Formula & Symmetry & Method & Result & experiment \\
\hline
MnTaY$_2$Si$_2$ & P$\bar{4}$m2 & r2SCAN meta-GGA & m(Y) 0.12 μ_B; m(Ta) -0.35 μ_B; m(Mn) 3.18 μ_B; m(Si) -0.05 μ_B & - \\
CeK$_2$TeO$_6$ & Fm$\bar{3}$m & r2SCAN meta-GGA & theoretical smallest direct gap including spin–orbit coupling (SOC) 1.85 eV & - \\
AuRbF$_6$ & R$\bar{3}$m & HSE06 hybrid DFT & theoretical smallest direct gap 4.48 eV; theoretical electronic band gap E$_g$ with SOC included 4.44 eV; theoretical smallest direct gap including spin–orbit coupling (SOC) 4.45 eV & - \\
NiP$_4$O$_{12}$ & C2/c & r2SCAN+U & out-of-plane hole effective mass (⊥ ab) 2.4 m_e; hole effective mass along a 7.0 m_e; effective hole mass parallel to b 8.9 m_e & - \\
SrP$_2$O$_6$ & P2$_1$/c & r2SCAN meta-GGA & shear elastic modulus 26.5 GPa; E 68.0 GPa; Poisson's ratio σ 0.28; theoretical density 3.19 g/cm³; bulk modulus of elasticity 51.6 GPa; elastic anisotropy index Aᵁ 0.61 & SrP2O6 (amorphous): density 3.2 g/cm³ \\
BiAsO$_3$ & P2$_1$/c & r2SCAN meta-GGA & mean atoms-in-molecules (AIM) basin volume for Bi 20.0 Å³; mean atoms-in-molecules (AIM) basin volume for As 15.4 Å³; mean atoms-in-molecules (AIM) basin volume for O 15.0 Å³ & - \\
In$_3$Cu$_2$Ba & P6/mmm & r2SCAN meta-GGA & mean Bader effective charge Q$_B$ of Ba 1.19 e; mean Bader effective charge Q$_B$ of Cu -0.34 e; mean Bader effective charge Q$_B$ of In -0.17 e & - \\
CaGeVO$_5$ & C2/c & r2SCAN+U & formation energy relative to the convex hull 13 meV atom⁻¹; theoretical density 4.28 g/cm³ & - \\